Computed values

NiFe3O5F [P21/c] was studied in r2SCAN+U, where its calculated energy band gap equals 2.43 eV.

Within HSE06, SrCa2SnS4 (strontium calcium tin sulfide) [R-3m] is found to have a calculated energy band gap of 2.38 eV.

Li2MgGeSe4 [I-42m] was studied in HSEsol, where its calculated energy band gap equals 2.75 eV.

RbBe2F5 [P321] was studied in HSE06, where its calculated energy band gap equals 9.49 eV.

Within HSE06, Rb2BaAs2 (rubidium barium arsenide) [R3m] is found to have a calculated energy band gap of 0.70 eV.

Na2ZrBr6 (sodium zirconium bromide) [P21/c] was studied in HSE06, where its calculated energy band gap equals 3.89 eV.

Within HSE06, Pd2Se3Cl [P-1] is found to have a calculated energy band gap of 1.38 eV.

Within HSE06, TiTaN3 (titanium tantalum nitride) [Pnma] is found to have a calculated energy band gap of 1.70 eV.